| formula | space group | functional | remark | result | observed |
|---|---|---|---|---|---|
| Ag₂PtPd₃S₆ | P3̄m1 | DFT (PBEsol) | - | elastic-constant Debye temperature TD 221.5 K | - |
| Hf2TiNi | P4mm | MACE-MPA-0 (machine-learned potential) | without LO-TO splitting | top zone-centre optical mode 188 cm-1 | - |
| Al₂Cu | Immm | DFT-LDA | - | calculated band-gap energy 0.00 eV | Al2Cu (Al2Cu type, I4/mcm): band gap 0 eV (a metal, no gap) |
| Zn₂CuZr₃ | P4mm | DFT (PBEsol) | - | calculated band-gap energy 0.00 eV | - |
| In4Te3S | Pm | DFT (PBEsol) | - | average distance between S and its 3 nearest neighbours 2.604 Å; average distance between Te and its 3 nearest neighbours 2.892 Å | - |
| MoSi2-type PdZr₂ | - | DFT (PBEsol) | without LO-TO splitting | top zone-centre optical mode 228 cm-1 | - |
| HfBi₂CdO₆ | R3 | r2SCAN-L | - | volume per atom 14.7 Å³ per atom | - |
| Y₂Si₂O₇ | Fd3̄m | r2SCAN+rVV10 | - | calculated minimum direct band gap 5.661 eV | - |
| clinoenstatite-type MgGeO₃ | - | rMS-RPBEl | doubtful: it includes the strain energy of another functional's geometry | formation energy from the elements -2.03 eV per atom | MgGeO3 (phase not stated): formation enthalpy -1208.3 kJ/mol (298 K) |
| Nowotny–Juza ZnLiP | - | hybrid DFT (HSE06) | - | calculated minimum direct band gap 2.509 eV | - |
| ZnW | P2₁/m | DFT (r2SCAN) | - | avg. NN distance at the W site (14 neighbors) 2.863 Å | - |
| PbCo₄Mn₃ | I4/mmm | hybrid DFT (HSE06) | - | calculated band-gap energy 0.00 eV | - |
| InScOSe₂ | P4/nmm | hybrid DFT (HSE06) | - | near-Fermi-level density of states (DOS, window half-width ≈ 0.2 eV) 0.223 states/eV per atom; isotropic shear modulus μ (Hill approximation) 21.02 GPa; E_VRH 52.98 GPa; Hill-averaged Poisson ratio 0.261; polycrystalline longitudinal sound velocity 3.482 km/s; transverse acoustic velocity vT in polycrystalline form 1.981 km/s | - |
| BaNa2SnS2Se2 | C2 | vdW-DF3-opt1 | - | calculated minimum direct band gap 2.125 eV | - |
| MoWTaNb | Cmm2 | hybrid DFT (HSE06) | - | formation energy from the elements -0.07 eV per atom | - |
| Ga₂Sb₂TeS₃Se₂ | P1 | evGW@r2SCAN | - | calculated band-gap energy 2.46 eV | - |